Formula	Case	Method	Remark	Defect segregation energy with respect to bulk TiSi$_2$ (negative = bound) [eV]
diffusion of the Si self-interstitial along the coincidence interface of C54 TiSi2(001) with Ru(0001)	matched at 1:3 surface cells, rotated by 29.9°, Ru strained by 2% and 1.4%, with a the shortest axis and c the longest	r²SCAN	this method missed its lab check; an idealized interface	-0.37
diffusion of the Ti vacancy along the metastable form of the coincidence interface of C54 TiSi2(001) with N-terminated wurtzite AlN(000-1)	matched at 4:9 surface cells, rotated by 0.1°, AlN strained by 2.5% and 1.9%, with a the shortest axis and c the longest	r²SCAN	this method missed its lab check; an idealized interface; the clean interface may be only metastable	-2.54